yttrium scandate (R3c, no. 161) | r2SCAN | computed VBM–CBM gap 5.14 eV [lab value: YScO3 (phase not stated): band gap = 5.8 eV (film, co-sputtered on Ge)]
Bi3STe2 (P-3m1, no. 164) | r2SCAN+rVV10 | computed VBM–CBM gap 0.00 eV
BaCu4O4Sr (I-4m2, no. 119) | HSE06 | computed VBM–CBM gap 2.83 eV
OsTe3Th (Cmcm, no. 63) | HSE06 | computed VBM–CBM gap 0.74 eV